DFT results

PdPt2In6 (P-3m1) by r2SCAN → total solar absorptance of a smooth, flat surface 24 %, −ε$_{1}$/ε$_{2}$ at 633 nm 1.82, optical reflectivity at a wavelength of 633 nm 77 %, light transmittance τ$_{v}$ of a layer of thickness 10 nm under daylight illumination 48 %, 633 nm reflectivity contrast between light polarizations 0 points, ratio of the second-largest to the largest principal plasma energy 1
TlGeCl3 (R3c) by the Bethe-Salpeter equation (on r²SCAN's bands) → BSE-calculated electron–hole binding energy of the lowest-lying spin-singlet exciton 0.272 eV, E(first bright exciton) − E(S$_{1}$) 0.000 meV